Simulation summary

Hf2TlC MAX phase | phonons alone in PBEsol, at 300 K | electron mean free path at 300 K 18.7 nm
AgZn3 in P63/mmc | phonons alone in PBEsol, at 300 K | electron mean free path at 300 K 18.7 nm